Computed values

DFT-PBEsol gives Ca6InGaO2 [Fm-3m] (remark: doubtful: the cell and its end members may not have kept one structure) a formation energy referenced to the Pm-3m phases of Ca3InO and Ca3GaO of 2.285 meV atom⁻¹.